Computed values

Crystal; Space group; Theory; Result
Cs3CaIn2Br9; P-3m1; r2SCAN+rVV10; E_F-referenced center of mass of the occupied Br 4p partial DOS -3.71 eV
GeTeSe; Immm; r2SCAN+rVV10; "E_F-referenced center of mass of the occupied Te 5p partial DOS -3.19 eV; per-atom electron population of the occupied Se(4p) states 4.4; E_F-referenced center of mass of the occupied Se 4p partial DOS -3.62 eV"
UGeS; P4/nmm; DFT (r2SCAN); "E_F-referenced center of mass of the occupied Ge 4p partial DOS -2.44 eV; per-atom electron population of the occupied S(3p) states 4.3; E_F-referenced center of mass of the occupied S 3p partial DOS -4.03 eV"
Tl3Mn2VTe6; C2/m; r2SCAN+rVV10; "E_F-referenced center of mass of the occupied V 3d partial DOS -1.25 eV; per-atom electron population of the occupied Te(5s) states 1.8; E_F-referenced center of mass of the occupied Te 5s partial DOS -11.22 eV; per-atom electron population of the occupied Te(5p) states 4.5; E_F-referenced center of mass of the occupied Te 5p partial DOS -2.70 eV"
CuSn2Sb3; Cc; r2SCAN+rVV10; "E_F-referenced center of mass of the occupied Sb 5s partial DOS -9.87 eV; per-atom electron population of the occupied Sb(5p) states 3.5; E_F-referenced center of mass of the occupied Sb 5p partial DOS -3.32 eV"
NaMnSn2Cl8; P2/m; r2SCAN+U+rVV10; E_F-referenced center of mass of the occupied Cl 3p partial DOS -3.14 eV
La2BC2; C2/m; DFT (r2SCAN); E_F-referenced center of mass of the occupied C 2p partial DOS -3.05 eV
La5Si2As2; Cmce; r2SCAN+rVV10; "E_F-referenced center of mass of the occupied As 4s partial DOS -10.54 eV; per-atom electron population of the occupied As(4p) states 3.7; E_F-referenced center of mass of the occupied As 4p partial DOS -2.64 eV"
Sn6Te5Se; C2/m; r2SCAN+rVV10; "E_F-referenced center of mass of the occupied Te 5p partial DOS -3.42 eV; per-atom electron population of the occupied Se(4p) states 4.5; E_F-referenced center of mass of the occupied Se 4p partial DOS -3.66 eV"
Cu3GeSe2S2; Fmm2; DFT (r2SCAN); "E_F-referenced center of mass of the occupied Se 4p partial DOS -3.58 eV; per-atom electron population of the occupied S(3p) states 4.8; E_F-referenced center of mass of the occupied S 3p partial DOS -4.10 eV"
CuGeP2; I-42d; DFT (r2SCAN); E_F-referenced center of mass of the occupied P 3p partial DOS -3.40 eV
LuCoC; P42/mmc; DFT (r2SCAN); E_F-referenced center of mass of the occupied C 2p partial DOS -3.67 eV
Y4GaSe2S; P2/m; DFT (r2SCAN); "E_F-referenced center of mass of the occupied Se 4p partial DOS -4.73 eV; per-atom electron population of the occupied S(3p) states 4.7; E_F-referenced center of mass of the occupied S 3p partial DOS -5.17 eV"
La4GeBiSe2; P2/m; r2SCAN+rVV10; "E_F-referenced center of mass of the occupied Ge 4p partial DOS -1.30 eV; per-atom electron population of the occupied Bi(6s) states 1.5; E_F-referenced center of mass of the occupied Bi 6s partial DOS -10.71 eV; per-atom electron population of the occupied Bi(6p) states 3.6; E_F-referenced center of mass of the occupied Bi 6p partial DOS -2.15 eV; per-atom electron population of the occupied Se(4p) states 4.6"
TlCuMnTe2Se; P21/m; r2SCAN+rVV10; "E_F-referenced center of mass of the occupied Mn 3d partial DOS -3.40 eV; per-atom electron population of the occupied Te(5s) states 1.8; E_F-referenced center of mass of the occupied Te 5s partial DOS -11.33 eV; per-atom electron population of the occupied Te(5p) states 4.5; E_F-referenced center of mass of the occupied Te 5p partial DOS -2.77 eV; per-atom electron population of the occupied Se(4p) states 4.6"
RbAmS4; P4/nbm; r2SCAN+rVV10; E_F-referenced center of mass of the occupied S 3p partial DOS -3.19 eV
SrCu2GaS4; I-42m; DFT (r2SCAN); E_F-referenced center of mass of the occupied S 3p partial DOS -3.28 eV
Pu3Br7Cl; P3m1; r2SCAN+rVV10; E_F-referenced center of mass of the occupied Cl 3p partial DOS -5.75 eV
La6As3P2Te; C2/m; r2SCAN+rVV10; "E_F-referenced center of mass of the occupied As 4p partial DOS -2.19 eV; per-atom electron population of the occupied P(3p) states 3.9; E_F-referenced center of mass of the occupied P 3p partial DOS -2.23 eV; per-atom electron population of the occupied Te(5s) states 1.5; E_F-referenced center of mass of the occupied Te 5s partial DOS -11.82 eV; per-atom electron population of the occupied Te(5p) states 4.4"
Rb2Pd2US4; C2/m; DFT (r2SCAN); "E_F-referenced center of mass of the occupied U 5f partial DOS -1.31 eV; per-atom electron population of the occupied S(3p) states 4.6; E_F-referenced center of mass of the occupied S 3p partial DOS -3.61 eV"
Lu2TlC; P63/mmc; DFT (r2SCAN); "E_F-referenced center of mass of the occupied Tl 6p partial DOS -1.47 eV; per-atom electron population of the occupied C(2p) states 3.4; E_F-referenced center of mass of the occupied C 2p partial DOS -1.78 eV"
Cm3P2S; Immm; DFT (r2SCAN); E_F-referenced center of mass of the occupied S 3p partial DOS -4.71 eV
Sn4SbTe2S; P2/m; r2SCAN+rVV10; "E_F-referenced center of mass of the occupied Sb 5p partial DOS -3.04 eV; per-atom electron population of the occupied Te(5s) states 1.8; E_F-referenced center of mass of the occupied Te 5s partial DOS -11.47 eV; per-atom electron population of the occupied Te(5p) states 4.3; E_F-referenced center of mass of the occupied Te 5p partial DOS -3.01 eV; per-atom electron population of the occupied S(3p) states 4.6"
K3NpZr2Te6; P-1; r2SCAN+rVV10; "E_F-referenced center of mass of the occupied Zr 4d partial DOS -2.87 eV; per-atom electron population of the occupied Te(5s) states 1.7; E_F-referenced center of mass of the occupied Te 5s partial DOS -11.71 eV; per-atom electron population of the occupied Te(5p) states 4.7; E_F-referenced center of mass of the occupied Te 5p partial DOS -3.34 eV"